Task: estimate the a collision-limit estimate on PBE0-D3(BJ) result for the gas-phase reaction MgCpH → MgCp + H (remark: not checked against measurements).
Answer: log10 k∞ (s⁻¹), upper bound, 200 °C -14.6, log10 k∞ (s⁻¹), upper bound, 300 °C -9.2 and log10 k∞ (s⁻¹), upper bound, 400 °C -5.5

Task: estimate the a collision-limit estimate on CCSD(T)//PBE0-D3(BJ) result for the gas-phase reaction Te(vinyl)2 → Te(vinyl) + vinyl (remark: not checked against measurements).
Answer: log10 k∞ (s⁻¹), upper bound, 200 °C -9.8, log10 k∞ (s⁻¹), upper bound, 300 °C -4.8 and log10 k∞ (s⁻¹), upper bound, 400 °C -1.3

Task: estimate the a collision-limit estimate on CCSD(T)//PBE0-D3(BJ) result for the gas-phase reaction Li(hfac) → Li + hfac (hfac: hexafluoroacetylacetonato) (remark: not checked against measurements).
Answer: log10 k∞ (s⁻¹), upper bound, 200 °C -40.8, log10 k∞ (s⁻¹), upper bound, 300 °C -30.6 and log10 k∞ (s⁻¹), upper bound, 400 °C -23.4

Q: What does a collision-limit estimate on ωB97M-V//PBE0-D3(BJ) give for the gas-phase reaction Ru(hfac)3 → Ru(hfac)2 + hfac (hfac: hexafluoroacetylacetonato) (remark: not checked against measurements)?
A: The log10 k∞ (s⁻¹), upper bound, 200 °C is -14.5, the log10 k∞ (s⁻¹), upper bound, 300 °C is -8.1 and the log10 k∞ (s⁻¹), upper bound, 400 °C is -3.7.

Task: estimate the a collision-limit estimate on CCSD(T)//PBE0-D3(BJ) result for the gas-phase reaction WCl5(OMe2) → WCl5 + Me2O (remark: not checked against measurements; spin-orbit coupling is treated only roughly).
Answer: log10 k∞ (s⁻¹), upper bound, 200 °C 9.2, log10 k∞ (s⁻¹), upper bound, 300 °C 10.7 and log10 k∞ (s⁻¹), upper bound, 400 °C 11.7

Task: estimate the a collision-limit estimate on CCSD(T)//PBE0-D3(BJ) result for the gas-phase reaction ZrCl3(NC4H8) → ZrCl3 + NC4H8 (NC4H8: pyrrolidino) (remark: not checked against measurements).
Answer: log10 k∞ (s⁻¹), upper bound, 200 °C -23.0, log10 k∞ (s⁻¹), upper bound, 300 °C -15.7 and log10 k∞ (s⁻¹), upper bound, 400 °C -10.5

Task: estimate the a collision-limit estimate on PBE0-D3(BJ) result for the gas-phase reaction SnMe3(CF3) → SnMe2(CF3) + Me (remark: not checked against measurements).
Answer: log10 k∞ (s⁻¹), upper bound, 200 °C -12.8, log10 k∞ (s⁻¹), upper bound, 300 °C -7.3 and log10 k∞ (s⁻¹), upper bound, 400 °C -3.4

Task: estimate the a collision-limit estimate on ωB97M-V//PBE0-D3(BJ) result for the gas-phase reaction SiH3(SMe) → SiH3 + SMe (remark: not checked against measurements).
Answer: log10 k∞ (s⁻¹), upper bound, 200 °C -21.1, log10 k∞ (s⁻¹), upper bound, 300 °C -14.3 and log10 k∞ (s⁻¹), upper bound, 400 °C -9.6

Task: estimate the a collision-limit estimate on ωB97M(2)//PBE0-D3(BJ) result for the gas-phase reaction [SrCl2]2 → 2 SrCl2 (remark: not checked against measurements).
Answer: log10 k∞ (s⁻¹), upper bound, 200 °C -8.0, log10 k∞ (s⁻¹), upper bound, 300 °C -3.4 and log10 k∞ (s⁻¹), upper bound, 400 °C -0.1

Q: What does a collision-limit estimate on ωB97M-V//PBE0-D3(BJ) give for the gas-phase reaction TeHMe → TeH + Me (remark: not checked against measurements; spin-orbit coupling is treated only roughly)?
A: The log10 k∞ (s⁻¹), upper bound, 200 °C is -7.1, the log10 k∞ (s⁻¹), upper bound, 300 °C is -3.0 and the log10 k∞ (s⁻¹), upper bound, 400 °C is 0.0.

Task: estimate the a collision-limit estimate on PBE0-D3(BJ) result for the gas-phase reaction WCl4(OiPr)2 → WCl3(OiPr)2 + Cl (remark: not checked against measurements; the functionals disagree widely).
Answer: log10 k∞ (s⁻¹), upper bound, 200 °C -10.4, log10 k∞ (s⁻¹), upper bound, 300 °C -5.5 and log10 k∞ (s⁻¹), upper bound, 400 °C -2.0

Task: estimate the a collision-limit estimate on ωB97M(2)//PBE0-D3(BJ) result for the gas-phase reaction PbMe2 → PbMe + Me (remark: not checked against measurements; spin-orbit coupling is treated only roughly).
Answer: log10 k∞ (s⁻¹), upper bound, 200 °C -3.1, log10 k∞ (s⁻¹), upper bound, 300 °C 0.5 and log10 k∞ (s⁻¹), upper bound, 400 °C 3.0